Calculated properties

With r2SCAN meta-GGA, we obtain for monoclinic YSc2N3 (P2_1/m, no. 11) (remark: doubtful: it includes the strain energy of another functional's geometry) an energy difference ΔE with respect to the P2/m ordered configuration of -17.24 meV atom⁻¹.